Relaxed structures from a DFT study of these cases:
- C on O's site with added H near the interface of amorphous Al2O3 on amorphous InGaZn4O7
- C on O's site near the interface of amorphous Al2O3 on amorphous InGaZn4O7

They can include metastable forms and reference structures, such as a clean host or a free molecule. Learned potentials proposed many of the starting structures, and made any amorphous part.

A periodic cell (Al52CGa11HIn11O154Zn44, charge +3), relaxed in r2SCAN:
274
Lattice="11 0 0 0 11 0 0 0 25.5228" pbc="T T T"
O 2.193 0.327 0.023
Al 3.631 1.365 0.031
Zn 3.592 4.344 0.081
Zn 0.561 1.334 0.192
O 5.515 3.827 0.164
Zn 2.414 6.852 0.166
O 8.6 7.801 0.218
Al 10.685 4.599 0.341
Zn 5.111 8.671 0.392
Ga 6.661 0.516 0.523
Zn 10.563 7.908 0.465
O 7.021 9.748 0.609
In 7.593 5.865 0.665
O 3.215 8.806 0.761
Zn 8.638 2.327 1.405
O 3.002 5.603 1.434
O 6.019 7.233 1.455
O 3.956 1.89 1.697
O 10.429 1.559 1.837
O 7.763 3.989 2.037
O 6.901 1.36 2.146
O 10.838 4.481 2.136
O 0.81 7.627 2.132
In 7.741 8.476 2.161
In 5.727 3.172 2.251
Zn 4.471 6.521 2.362
Zn 1.335 5.743 2.501
Zn 2.33 8.868 2.54
O 8.664 6.604 2.59
Zn 10.622 10.9 2.78
Ga 3.043 0.947 2.997
O 1.646 10.677 2.993
O 9.508 9.352 3.088
Zn 0.336 2.789 3.159
O 4.871 4.843 3.276
Zn 10.46 7.663 3.536
In 8.955 4.798 3.6
O 3.766 7.91 3.591
O 6.951 9.61 3.717
O 2.155 2.393 3.826
O 4.393 10.976 3.8
Zn 6.365 0.619 3.877
Zn 5.179 9.05 4.327
O 5.492 2.46 4.407
O 1.911 5.459 4.402
In 3.41 3.865 4.598
O 10.206 3.386 4.705
Zn 5.807 5.706 4.732
Ga 8.647 9.985 4.737
O 10.274 0.183 4.829
O 0.945 8.452 4.874
O 9.932 6.373 5.038
Zn 2.571 7.27 5.001
Zn 1.108 10.408 4.968
O 7.585 4.95 5.253
O 6.442 7.359 5.428
O 7.631 0.364 5.513
Zn 4.298 0.588 5.642
In 0.355 4.856 5.733
Zn 9.38 1.558 5.945
Ga 8.185 6.8 5.886
O 4.642 4.677 6.026
O 8.929 8.696 6.084
O 2.427 0.223 6.157
In 6.44 3.24 6.16
O 4.932 9.695 6.21
O 1.779 3.555 6.64
In 10.881 8.052 6.618
O 3.188 7.645 6.79
Zn 1.421 1.646 6.852
Zn 5.217 7.892 6.904
Zn 6.514 10.647 6.98
O 5.382 1.397 7.066
O 8.195 2.518 7.161
Zn 2.931 9.587 7.274
O 0.534 6.187 7.417
O 10.673 1.467 7.601
O 8.651 6.684 7.715
O 0.935 9.348 7.843
Zn 4.577 5.072 7.916
O 6.154 4.023 8.199
Zn 2.274 6.811 8.247
O 5.519 6.728 8.384
Zn 4.147 1.285 8.507
Ga 1.873 3.752 8.497
Zn 9.66 2.853 8.575
O 6.66 9.525 8.615
Zn 0.061 10.881 8.626
Zn 6.975 2.377 8.753
Zn 7.215 5.597 8.808
O 2.468 2.054 8.924
Zn 10.162 5.686 8.891
In 8.475 8.443 8.886
O 3.005 5.075 9.041
O 3.844 10.274 8.962
O 0.286 3.988 9.365
O 8.687 4.436 9.396
O 9.409 10.154 9.595
Zn 5.801 7.941 9.808
O 5.602 1.551 9.929
O 2.474 7.583 9.988
O 8.44 2.013 10.139
Zn 5.471 10.55 10.1
O 10.416 7.156 10.162
O 7.541 7.154 10.271
O 1.01 0.044 10.372
In 2.527 9.598 10.475
Ga 8.308 0.269 10.684
Zn 3.403 5.215 11.009
In 2.227 1.655 11.05
Ga 8.346 3.727 11.133
Ga 1.019 7.169 11.062
Zn 0.302 4.296 11.337
Zn 10.557 9.831 11.283
Ga 5.351 2.622 11.402
O 3.627 3.244 11.427
O 6.893 10.328 11.361
O 6.54 4.04 11.507
O 3.686 0.016 11.607
O 5.071 7.556 11.621
Zn 8.902 6.913 11.652
O 9.552 4.98 11.842
O 1.076 8.787 11.946
O 0.583 2.514 12.034
O 1.549 5.664 12.046
C 4.739 6.411 11.958
O 9.426 0.188 12.167
O 9.281 8.596 12.578
Ga 10.107 1.705 12.865
O 8.563 2.747 12.944
Zn 6.369 5.389 12.977
Zn 7.739 9.65 12.996
O 5.617 1.626 13.117
Al 4.146 0.348 13.268
H 3.717 5.027 13.644
Zn 10.921 8.678 13.614
O 8.019 6.197 13.689
O 3.034 1.569 13.791
Zn 9.657 5.186 13.802
Al 1.586 5.853 14.011
O 2.816 7.3 13.997
Ga 7.173 2.416 14.098
Zn 1.428 2.571 14.12
O 3.032 4.543 14.133
Zn 4.351 2.9 14.247
O 0.065 6.852 14.201
O 0.29 4.263 14.266
Zn 4.713 6.906 14.284
O 4.163 9.924 14.345
O 10.951 1.311 14.394
O 6.217 4.003 14.41
O 6.216 8.147 14.393
O 7.12 10.546 14.598
O 1.183 9.686 14.721
Al 2.745 8.854 14.87
Al 7.64 7.268 15.063
Al 5.708 9.683 15.334
Al 0.307 0.039 15.503
O 7.831 1.85 15.738
Al 8.063 0.131 15.948
O 9.123 7.852 15.891
O 9.666 10.433 15.943
O 1.484 5.725 15.977
O 4.44 5.769 15.995
Al 10.88 6.866 15.985
O 1.906 3.159 16.051
Al 0.311 4.224 16.101
Al 6.022 4.688 16.12
O 4.646 3.226 16.195
Al 3.131 4.43 16.204
O 6.973 6.26 16.336
O 9.926 5.436 16.41
O 3.157 8.341 16.532
O 5.281 0.141 16.579
O 6.439 8.929 16.809
O 0.96 0.514 16.967
Al 9.762 9.046 17.021
O 7.425 3.999 17.052
O 0.342 8.241 17.06
Al 4.749 1.733 17.205
O 10.731 3.036 17.219
Al 1.446 2.091 17.475
Al 8.493 5.342 17.507
Al 3.62 6.572 17.529
Al 7.736 2.305 17.562
O 7.673 0.172 17.72
Al 1.925 8.685 17.828
O 3.194 1.552 17.93
O 3.167 4.823 17.933
Al 6.519 7.536 17.957
Al 6.068 10.291 18.055
O 6.073 2.307 18.285
O 5.113 6.6 18.494
O 7.855 6.612 18.619
O 2.462 7.256 18.649
O 9.439 9.49 18.684
O 9.016 1.953 18.778
O 2.199 10.062 18.84
Al 10.388 3.189 19.009
O 9.252 4.597 19.016
O 1.312 2.945 19.059
O 6.043 8.876 19.178
O 5.04 0.163 19.348
Al 9.027 0.228 19.257
Al 3.263 0.405 19.261
Al 2.579 4.211 19.509
Al 5.739 3.138 19.796
O 3.972 3.144 20.128
O 6.51 4.708 20.057
O 1.175 5.33 20.053
O 0.717 8.44 20.139
Al 9.988 8.521 20.068
Al 8.294 5.602 20.151
Al 5.253 5.95 20.159
O 10.672 0.295 20.266
Al 2.017 6.998 20.352
Al 1.175 10.162 20.445
O 9.426 6.974 20.491
O 7.777 10.981 20.526
Al 5.039 8.674 20.634
O 3.609 5.609 20.651
O 2.428 0.436 20.818
Al 6.095 0.394 20.896
O 10.542 3.078 20.892
O 3.304 8.372 20.994
O 5.903 2.109 21.203
O 5.864 7.195 21.251
Al 0.606 4.386 21.408
O 9.442 9.207 21.609
Al 10.755 1.494 21.664
O 5.312 10.023 21.689
Al 4.227 2.671 21.89
O 8.386 5.553 22.021
O 2.219 3.792 22.069
O 1.836 6.653 22.147
Al 9.022 7.319 22.196
Al 8.418 10.554 22.215
O 0.927 10.087 22.375
O 9.249 1.188 22.526
Al 3.3 5.372 22.537
Al 2.342 0.341 22.604
O 3.954 1.171 22.798
O 4.724 4.126 22.833
Al 2.963 8.111 22.759
O 1.064 1.652 22.94
O 6.853 0.355 22.994
O 10.815 4.819 22.962
Al 5.976 7.246 23.146
O 7.651 7.907 23.081
O 4.199 6.878 23.204
Al 8.972 4.592 23.339
O 10.429 7.531 23.278
O 7.563 3.407 23.411
Al 10.619 9.341 23.42
Al 5.077 10.591 23.412
O 3.253 9.873 23.505
Al 7.909 1.692 23.564
Al 0.789 6.383 23.646
Al 1.63 3.294 23.785
O 8.971 9.986 23.885
Al 6.049 4.225 24.021
O 2.301 5.135 24.122
O 5.771 8.907 24.113
O 1.899 7.91 24.208
O 6.504 5.894 24.271
Al 7.734 8.916 24.579
O 3.004 2.744 24.756
Al 2.12 9.583 25.032
O 5.065 0.429 25.103
O 0.389 3.17 25.12
O 9.085 4.774 25.117
O 0.295 9.579 25.128
O 8.029 1.49 25.287
O 0.369 6.161 25.435

A periodic cell (Al52CGa11HIn11O154Zn44, charge +4, net moment 1 μB), relaxed in r2SCAN:
274
Lattice="11 0 0 0 11 0 0 0 25.5228" pbc="T T T"
O 2.216 0.31 0.014
Al 3.656 1.345 0.035
Zn 3.611 4.372 0.055
Zn 0.584 1.313 0.19
O 5.561 3.896 0.154
O 8.59 7.738 0.186
Zn 2.329 6.915 0.314
Al 10.708 4.571 0.363
Zn 10.55 7.886 0.434
Zn 5.125 8.637 0.398
Ga 6.68 0.49 0.514
In 7.579 5.817 0.641
O 7.037 9.721 0.599
O 3.237 8.807 0.782
Zn 8.645 2.329 1.371
O 3.019 5.581 1.448
O 6.05 7.196 1.443
O 3.985 1.895 1.691
O 10.438 1.569 1.818
O 7.783 3.998 2.044
O 6.908 1.377 2.113
O 0.876 7.613 2.097
In 7.764 8.454 2.144
In 5.739 3.195 2.235
O 10.856 4.477 2.16
Zn 4.486 6.523 2.358
Zn 1.36 5.717 2.543
O 8.742 6.629 2.608
Zn 2.373 8.881 2.585
Zn 10.681 10.907 2.748
Ga 3.07 0.962 3
O 9.548 9.373 3.012
O 1.681 10.688 2.994
Zn 0.341 2.777 3.16
O 4.925 4.875 3.291
Zn 10.486 7.67 3.491
In 8.961 4.818 3.613
O 3.818 7.912 3.604
O 6.976 9.597 3.693
Zn 6.354 0.616 3.818
O 2.169 2.409 3.82
O 4.415 10.982 3.795
O 5.462 2.487 4.392
O 1.957 5.475 4.425
Zn 5.228 9.035 4.385
In 3.455 3.87 4.566
Ga 8.686 10.031 4.647
O 10.206 3.386 4.714
O 10.323 0.203 4.799
Zn 5.784 5.789 4.777
O 0.993 8.442 4.835
Zn 2.639 7.289 5.037
Zn 1.138 10.403 4.981
O 9.966 6.386 5.068
O 7.59 5.03 5.26
O 7.686 0.461 5.377
O 6.41 7.409 5.545
Zn 4.321 0.623 5.637
In 0.376 4.873 5.715
Zn 9.414 1.619 5.879
Ga 8.189 6.893 5.884
O 8.949 8.717 5.944
O 4.64 4.703 6.029
In 6.453 3.288 6.117
O 2.453 0.259 6.163
O 4.987 9.784 6.211
O 1.767 3.577 6.645
In 10.859 8.052 6.554
Zn 1.409 1.665 6.825
O 3.281 7.695 6.816
Zn 6.618 10.775 6.862
O 5.419 1.48 7.066
O 8.198 2.549 7.127
Zn 5.329 8.086 7.102
Zn 2.907 9.616 7.307
O 0.559 6.201 7.426
O 10.683 1.491 7.613
O 0.903 9.376 7.728
O 8.674 6.838 7.753
Zn 4.597 5.124 7.896
O 6.193 4.08 8.172
Zn 2.295 6.851 8.21
O 6.763 9.606 8.409
Zn 4.127 1.236 8.467
Zn 9.639 2.919 8.489
Ga 1.871 3.809 8.476
O 5.552 6.755 8.496
Zn 0.056 10.851 8.597
Zn 6.886 2.375 8.705
Zn 7.262 5.663 8.665
O 2.488 2.122 8.931
Zn 10.209 5.786 8.879
O 3.86 10.334 8.951
O 3.046 5.09 9.068
In 8.413 8.528 9.052
O 0.311 4.018 9.425
O 8.712 4.575 9.388
O 9.473 10.22 9.683
O 5.596 1.437 9.887
O 2.468 7.658 9.908
Zn 5.7 10.306 9.921
O 8.449 2.152 10.022
O 10.427 7.17 10.243
Zn 5.582 7.58 10.17
O 1.093 10.992 10.338
O 7.486 7.237 10.446
In 2.772 9.642 10.605
Ga 8.457 0.465 10.704
In 1.925 1.771 10.951
Zn 3.351 5.021 11.024
Ga 1.077 7.295 11.017
Ga 8.473 3.786 11.06
O 6.243 4.421 11.143
O 4.689 8.807 11.252
O 7.038 10.53 11.338
Zn 0.312 4.494 11.359
Zn 10.698 10.031 11.427
Ga 4.871 1.86 11.46
O 3.546 3.145 11.565
C 5.521 5.249 11.628
Zn 8.949 7.054 11.733
O 3.564 0.441 11.873
O 9.529 5.069 11.903
O 1.717 5.769 12.016
O 1.229 8.844 12.011
O 9.529 0.473 12.23
O 0.566 2.744 12.178
O 9.477 8.769 12.558
O 8.244 2.783 12.685
Zn 8.006 9.939 12.919
Zn 4.623 8.207 13.003
O 5.512 1.649 13.246
Ga 10.021 2.056 13.152
Zn 6.388 5.986 13.389
Al 4.028 0.492 13.603
Zn 0.044 8.571 13.645
O 8.131 6.571 13.8
Zn 9.576 5.317 13.871
O 3.045 7.423 13.918
Al 1.884 6.05 13.954
Zn 1.503 2.614 14.124
Ga 7.039 2.556 14.05
Zn 4.25 3.244 14.2
O 0.141 6.662 14.16
O 0.157 1.172 14.287
O 6.173 4.231 14.313
O 2.659 4.417 14.254
O 10.225 3.61 14.391
O 5.954 7.874 14.37
O 4.19 9.884 14.37
O 3.117 1.618 14.481
O 7.166 10.296 14.601
O 1.251 9.577 14.81
Al 2.804 8.8 15.021
H 4.367 6.378 15.267
Al 7.593 7.466 15.312
Al 5.731 9.566 15.386
Al 0.348 10.966 15.484
O 7.75 1.787 15.552
Al 8.09 0.099 15.876
O 1.681 6.041 15.913
O 9.694 10.361 15.88
O 4.346 5.712 15.976
Al 10.99 6.749 16.046
O 9.244 7.72 16.007
Al 10.577 3.64 16.104
Al 2.615 4.525 16.133
Al 6.015 4.603 16.148
O 1.351 3.216 16.207
O 4.786 3.195 16.152
O 6.937 6.188 16.347
O 10.044 5.304 16.547
O 3.265 8.314 16.637
O 6.736 8.704 16.63
O 5.349 10.979 16.617
O 0.911 0.465 16.988
O 7.465 3.952 17.018
Al 9.838 9.016 17.041
Al 4.859 1.707 17.105
O 0.416 8.21 17.093
O 9.814 2.64 17.261
Al 1.596 1.929 17.492
Al 3.567 6.487 17.534
Al 7.968 2.3 17.603
Al 8.506 5.288 17.56
O 7.781 0.159 17.666
O 3.054 4.726 17.84
O 3.29 1.501 17.885
Al 6.501 7.42 17.922
Al 1.957 8.636 17.92
Al 6.172 10.362 18.141
O 6.161 2.219 18.23
O 5.099 6.453 18.44
O 7.835 6.548 18.645
O 2.47 7.171 18.68
O 9.472 9.455 18.702
O 2.286 10.058 18.848
O 1.114 2.911 18.869
O 5.936 8.816 19
Al 10.216 3.024 19.142
O 9.236 4.536 19.083
O 8.776 1.893 19.237
Al 3.36 0.388 19.294
O 5.117 0.147 19.415
Al 9.035 0.152 19.368
Al 2.526 4.143 19.45
Al 5.771 3.045 19.74
O 3.95 3.071 20.055
O 6.506 4.634 20.056
O 1.186 5.249 20.064
Al 5.255 5.874 20.138
O 0.772 8.415 20.087
Al 10.041 8.477 20.074
Al 8.279 5.567 20.19
O 10.717 0.251 20.271
Al 2.054 6.923 20.375
Al 1.229 10.134 20.447
O 9.433 6.948 20.489
O 7.739 10.746 20.549
O 3.608 5.556 20.629
Al 5.031 8.641 20.574
O 2.453 0.449 20.812
Al 6.133 0.357 21.02
O 10.607 3.002 20.954
O 3.307 8.329 20.983
O 5.9 2.085 21.196
O 5.887 7.168 21.164
Al 0.633 4.338 21.444
O 9.561 9.173 21.639
Al 10.783 1.411 21.711
O 5.3 9.943 21.694
Al 4.216 2.646 21.86
O 8.411 5.53 22.042
O 2.257 3.717 22.063
O 1.85 6.609 22.15
Al 9.064 7.279 22.205
Al 8.422 10.433 22.238
O 0.979 10.053 22.36
O 9.244 1.093 22.498
Al 3.327 5.33 22.53
Al 2.373 0.314 22.612
O 3.984 1.135 22.781
O 4.748 4.098 22.8
Al 2.99 8.071 22.763
O 6.844 0.316 22.949
O 1.085 1.598 22.985
O 10.836 4.783 22.978
O 7.66 7.951 22.99
O 4.239 6.838 23.149
Al 6.004 7.229 23.086
O 10.459 7.482 23.299
O 7.59 3.368 23.39
Al 8.998 4.556 23.356
Al 10.647 9.301 23.398
Al 5.071 10.529 23.422
Al 7.92 1.648 23.532
O 3.274 9.835 23.511
Al 0.837 6.34 23.674
Al 1.673 3.26 23.805
O 8.987 9.936 23.904
Al 6.078 4.215 23.98
O 2.317 5.09 24.102
O 5.79 8.859 24.115
O 6.567 5.883 24.194
O 1.949 7.86 24.226
Al 7.733 8.871 24.572
O 3.07 2.732 24.749
Al 2.144 9.559 25.035
O 5.081 0.394 25.097
O 0.438 3.156 25.14
O 9.104 4.718 25.136
O 0.322 9.543 25.105
O 8.039 1.456 25.257
O 0.381 6.132 25.448

A periodic cell (Al52CGa11HIn11O154Zn44, charge +2, net moment 1 μB), relaxed in r2SCAN:
274
Lattice="11 0 0 0 11 0 0 0 25.5228" pbc="T T T"
Al 3.636 1.364 0.037
Zn 3.586 4.409 0.052
Zn 0.563 1.34 0.19
O 5.54 3.923 0.162
O 8.565 7.755 0.169
Al 10.688 4.589 0.358
Zn 2.256 6.973 0.374
Zn 10.518 7.91 0.435
Zn 5.095 8.646 0.381
Ga 6.651 0.502 0.517
O 7.006 9.732 0.585
In 7.56 5.819 0.656
O 3.214 8.849 0.789
Zn 8.618 2.315 1.402
O 2.987 5.605 1.443
O 6.011 7.203 1.424
O 3.966 1.882 1.696
O 10.418 1.562 1.812
O 7.761 3.987 2.048
O 6.881 1.366 2.122
O 10.842 4.478 2.149
O 0.871 7.61 2.089
In 7.739 8.451 2.124
In 5.714 3.198 2.257
Zn 4.464 6.521 2.372
Zn 1.347 5.703 2.574
O 8.69 6.604 2.567
Zn 2.369 8.892 2.615
Zn 10.671 10.897 2.752
Ga 3.047 0.957 3.018
O 9.532 9.354 2.971
O 1.654 10.681 3.011
Zn 0.313 2.772 3.161
O 4.87 4.872 3.301
Zn 10.476 7.667 3.504
In 8.931 4.813 3.626
O 3.79 7.902 3.618
O 6.949 9.59 3.661
Zn 6.295 0.619 3.842
O 2.142 2.412 3.795
O 4.376 10.98 3.821
O 5.476 2.503 4.365
O 1.933 5.456 4.444
Zn 5.26 8.948 4.428
In 3.417 3.837 4.613
Ga 8.646 10.017 4.615
O 10.171 3.36 4.7
O 10.279 0.175 4.779
Zn 5.731 5.753 4.811
O 0.938 8.395 4.841
O 9.94 6.331 5.031
Zn 1.067 10.353 5.032
Zn 2.61 7.283 5.064
O 7.553 5.012 5.265
O 7.658 0.443 5.361
O 6.349 7.385 5.548
Zn 4.244 0.496 5.695
In 0.353 4.814 5.731
Zn 9.4 1.573 5.909
Ga 8.129 6.866 5.875
O 8.906 8.666 5.858
In 6.422 3.236 6.139
O 4.612 4.665 6.054
O 2.388 0.173 6.199
O 5.026 9.74 6.2
O 1.755 3.516 6.638
In 10.775 7.969 6.564
O 3.245 7.685 6.837
Zn 6.607 10.785 6.876
O 5.354 1.443 7.035
Zn 1.424 1.592 6.97
O 8.172 2.488 7.141
Zn 5.308 8.117 7.211
O 0.53 6.145 7.414
Zn 2.776 9.55 7.415
O 10.637 1.438 7.628
O 8.685 6.834 7.72
O 0.781 9.354 7.67
Zn 4.614 5.102 7.929
O 6.186 4.015 8.169
Zn 2.282 6.763 8.206
O 6.722 9.622 8.41
Zn 4.157 1.135 8.533
Ga 1.886 3.752 8.488
O 5.585 6.721 8.497
Zn 9.619 2.855 8.555
Zn 10.991 10.798 8.642
Zn 6.89 2.303 8.72
Zn 7.271 5.609 8.674
O 2.471 2.034 8.874
Zn 10.197 5.72 8.903
O 3.84 10.241 8.953
O 3.035 5.047 9.057
In 8.318 8.504 9.056
O 0.307 3.972 9.395
O 8.702 4.506 9.38
O 9.43 10.148 9.714
O 5.614 1.351 9.901
O 2.428 7.635 9.871
Zn 5.67 10.146 10.034
O 8.401 2.09 10.09
O 10.468 7.089 10.255
O 1.099 10.886 10.297
Zn 5.565 7.057 10.407
O 7.551 7.156 10.427
In 2.813 9.547 10.673
Ga 8.451 0.393 10.798
In 2.036 1.617 10.958
Zn 3.521 5.013 11.049
Ga 1.109 7.208 11.032
Ga 8.315 3.757 11.091
O 6.271 4.003 11.224
O 4.753 8.618 11.211
Zn 0.347 4.404 11.337
Ga 5.207 2.345 11.35
Zn 10.707 9.947 11.423
O 7.053 10.415 11.401
O 3.532 3.066 11.486
C 5.503 5.203 11.551
Zn 9.012 6.988 11.689
O 3.464 0.245 11.846
O 9.537 4.975 11.866
O 1.759 5.715 12.032
O 1.214 8.75 12.042
O 0.657 2.67 12.145
O 9.659 0.433 12.187
O 9.441 8.678 12.636
O 8.357 2.716 12.796
Zn 4.842 8.166 13.021
Zn 7.827 9.673 13.01
O 5.569 1.689 13.134
Ga 10.118 2 13.1
Zn 6.565 5.663 13.096
Al 4.081 0.526 13.444
Zn 0.053 8.566 13.671
Zn 9.713 5.278 13.812
O 8.145 6.352 13.798
Al 2.003 6.037 13.938
O 3.21 7.414 13.947
Ga 7.101 2.452 14.1
Zn 1.56 2.636 14.095
Zn 4.329 3.256 14.105
O 2.736 4.413 14.249
O 0.261 6.658 14.212
O 6.404 8.357 14.161
O 0.194 1.19 14.332
O 4.276 9.942 14.33
O 3.197 1.645 14.38
O 10.458 3.656 14.392
O 6.229 4.119 14.379
O 7.242 10.699 14.59
O 1.308 9.583 14.807
Al 2.904 8.863 14.97
Al 7.635 7.413 15.131
H 4.241 6.369 15.208
Al 5.856 9.821 15.302
Al 0.406 10.969 15.5
O 7.831 1.937 15.728
O 9.744 10.392 15.915
Al 8.197 0.231 15.954
O 4.331 5.746 15.953
O 1.84 6.027 15.98
O 9.164 7.761 15.963
Al 10.724 3.711 16.111
Al 2.844 4.425 16.145
Al 6.003 4.73 16.111
Al 0.178 6.734 16.061
O 1.463 3.218 16.241
O 4.625 3.328 16.195
O 6.712 6.412 16.221
O 5.355 0.166 16.566
O 10.17 5.374 16.602
O 3.245 8.371 16.617
O 6.566 8.943 16.701
O 0.938 0.493 17.012
O 7.486 4.175 17.011
Al 9.803 9 17.018
Al 4.848 1.81 17.114
O 0.403 8.226 17.073
O 9.857 2.808 17.282
Al 1.614 1.959 17.532
Al 3.472 6.509 17.481
Al 7.976 2.494 17.563
Al 8.661 5.349 17.615
O 7.792 0.149 17.712
Al 6.437 7.47 17.816
O 3.3 1.544 17.927
O 3.074 4.751 17.896
Al 1.961 8.692 17.867
Al 6.153 10.304 18.016
O 6.176 2.375 18.19
O 5.039 6.509 18.401
O 7.81 6.596 18.547
O 2.419 7.225 18.665
O 9.488 9.482 18.684
O 1.118 2.94 18.91
O 2.277 10.076 18.854
O 5.924 8.827 19.033
O 8.773 1.96 19.184
Al 10.227 3.076 19.154
O 9.248 4.607 19.151
O 5.147 0.185 19.342
Al 8.982 0.197 19.291
Al 3.38 0.389 19.285
Al 2.527 4.192 19.484
Al 5.771 3.108 19.734
O 3.961 3.114 20.081
O 6.485 4.707 20.054
O 1.154 5.296 20.069
Al 5.21 5.934 20.085
O 0.741 8.446 20.136
Al 10.012 8.547 20.084
Al 8.203 5.643 20.182
O 10.701 0.288 20.259
Al 2.019 6.976 20.366
Al 1.213 10.172 20.441
O 9.321 7.044 20.468
O 3.582 5.588 20.623
Al 5.028 8.663 20.573
O 7.765 10.797 20.555
O 2.468 0.46 20.807
Al 6.136 0.374 20.932
O 10.581 3.033 20.968
O 3.302 8.353 20.988
O 5.918 2.103 21.167
O 5.867 7.181 21.166
Al 0.604 4.376 21.444
Al 10.77 1.436 21.705
O 9.556 9.222 21.665
O 5.29 9.997 21.662
Al 4.249 2.658 21.853
O 2.226 3.763 22.05
O 8.402 5.567 22.035
O 1.838 6.645 22.151
Al 9.043 7.317 22.205
Al 8.415 10.487 22.243
O 0.961 10.103 22.364
O 9.243 1.135 22.524
Al 3.305 5.35 22.52
Al 2.368 0.342 22.606
O 3.981 1.165 22.779
O 4.733 4.112 22.803
Al 2.983 8.087 22.766
O 6.838 0.342 22.959
O 1.085 1.634 22.968
O 10.81 4.822 22.977
O 7.639 7.976 22.988
O 4.225 6.848 23.15
Al 5.987 7.242 23.079
O 10.449 7.511 23.287
O 7.568 3.396 23.388
Al 8.976 4.59 23.351
Al 10.626 9.333 23.389
Al 5.069 10.57 23.398
Al 7.903 1.677 23.544
O 3.264 9.861 23.499
Al 0.828 6.367 23.675
Al 1.665 3.284 23.794
O 8.968 9.965 23.913
Al 6.057 4.238 23.99
O 2.296 5.108 24.095
O 5.761 8.882 24.095
O 6.556 5.902 24.192
O 1.946 7.879 24.236
Al 7.708 8.897 24.564
O 3.055 2.758 24.754
Al 2.129 9.584 25.027
O 5.061 0.419 25.085
O 0.419 3.177 25.125
O 9.083 4.737 25.131
O 0.305 9.557 25.1
O 8.009 1.482 25.267
O 0.35 6.155 25.439
O 2.191 0.337 25.512
